DFT (PBEsol) predicts that La5PbSiO12 (C2) has a Pb–neighbour distance averaged over the 6 closest atoms of 2.179 Å and a Si–neighbour distance averaged over the 6 closest atoms of 1.818 Å.